Computed values

Calculations on a C₄Mo₂SiTi(112̄0) slab (P3m1) (d_slab = 8.3 Å) with DFT (LDA) yield an electron affinity (EA) of 4.42 eV.
With DFT-HSE06, we obtain for a Br₆CrMgRb(112̄0) slab (P312) (d_slab = 10.0 Å) an electron affinity (EA) of 5.10 eV.
With DFT-r2SCAN, we obtain for a CuH₂K(110) slab (C2/m) (d_slab = 8.3 Å) an electron affinity (EA) of 1.37 eV.
With DFT-PBEsol, we obtain for the (11-20) surface of InGaAlAs3 (P3m1) (10.3 Å film) an electron affinity (EA) of 4.30 eV.
Calculations on a (110) film of MgSbSe2Br (about 11 Å thick (on the ordered crystal's own axes)) with DFT (LDA) yield an electron affinity (EA) of 4.41 eV.
Calculations on a CdS₂Te₃Zn₄(010) slab (Cm) (d_slab = 8.3 Å) with HISS yield an electron affinity (EA) of 3.23 eV.
With TPSS, we obtain for the (010) surface of AcHO2 (P21/m) (12.2 Å film) an electron affinity (EA) of 1.06 eV.
Calculations on a Cl₂Li(100) slab (P1̄) (d_slab = 7.0 Å) with DFT-HSE06 yield an electron affinity (EA) of 3.79 eV.
With DFT-PBEsol, we obtain for an Ag₂RaSe₄Si(001) slab (I222) (d_slab = 12.5 Å) an electron affinity (EA) of 3.82 eV.
With DFT-r2SCAN, we obtain for a two-dimensional crystal of Cd₂Cl₆Mg an electron affinity (EA) of 3.47 eV.
With DFT-PBEsol, we obtain for the (010) face of tin(II) oxide (SnO) (P2₁2₁2₁) (d_slab = 13.6 Å) an electron affinity (EA) of 3.77 eV. In the lab, SnO (P4/nmm) shows an electron affinity of 3.8 eV (printed film about 4 nm thick, UPS).
Calculations on neutral antisite Mg on the Se sublattice in a sheet of CaMgP₂Se₆ (calculated in a cell of 30 atoms) with DFT-PBEsol (remark: doubtful) yield an electron affinity (EA) of 4.45 eV.